Simulation summary

MgCd₂Zn₃S₆ (P3m1), ordering with P3m1 symmetry, 7% of pairs unlike | r²SCAN | ΔE relative to the P3m1 ordered structure (14% unlike pairs) -0.732 meV atom⁻¹